According to HSE06+D3, Sb2SiSe5 in C2/m has a net moment of 0.00 μB/atom.

At the r²SCAN+U level, trirutile LiV2F6 shows a net moment of 0.56 μB/atom.

According to r²SCAN, Fe4 In2 O9 in No. 165 has a net moment of 0.00 μB/atom.

At the SCAN level, K3ZrSeBrF4 in I4mm shows a net moment of 0.00 μB/atom.

According to r²SCAN+U, Nb1 O6 V2 in No. 4 has a net moment of 0.33 μB/atom.

According to r²SCAN, C1 Mg19 N9 S2 Sb1 in No. 194 has a net moment of 0.00 μB/atom.

According to r²SCAN+rVV10, O7 Ru2 V1 in No. 14 has a net moment of 0.00 μB/atom.

According to r²SCAN+rVV10, CsSrBi in Pnma has a net moment of 0.00 μB/atom.

At the rev-vdW-DF2 level, N1 O2 in No. 62 shows a net moment of 0.00 μB/atom.

At the r²SCAN+U level, Fe4 O5 in No. 63 shows a net moment of 0.00 μB/atom.

At the r²SCAN+U level, F1 O1 V1 in No. 14 shows a net moment of 0.67 μB/atom.

According to r²SCAN, Co7 Dy2 Mn3 in No. 164 (remark: 4f moments left out; the magnetic order is undecided) has a net moment of 1.84 μB/atom.

According to r²SCAN, Ba2 Mn2 O5 in No. 1 has a net moment of 0.00 μB/atom.

According to r²SCAN, LaPtIn in P-62m has a net moment of 0.00 μB/atom.

At the r²SCAN+rVV10 level, Ag1 As1 In1 O5 in No. 15 shows a net moment of 0.00 μB/atom.

At the r²SCAN level, VCrAl in I4mm shows a net moment of 0.00 μB/atom.

At the r²SCAN level, Ca1 F2 in No. 141 shows a net moment of 0.00 μB/atom.

At the r²SCAN level, B4 C1 in No. 36 shows a net moment of 0.00 μB/atom.

According to r²SCAN, Mn2Ni2SbAs in I-42d has a net moment of 1.34 μB/atom.

At the r²SCAN level, Rb2CuVO4 in Pnma shows a net moment of 0.00 μB/atom.

At the r²SCAN level, N5 Sc1 W2 in No. 2 shows a net moment of 0.00 μB/atom.

At the r²SCAN level, K1 N22 Ti22 in No. 123 shows a net moment of 0.00 μB/atom.

According to r²SCAN+U, Cr2 Mo4 O9 in No. 165 has a net moment of 0.00 μB/atom.

According to r²SCAN, Ga2 N4 Ni1 Zr1 in No. 164 has a net moment of 0.02 μB/atom.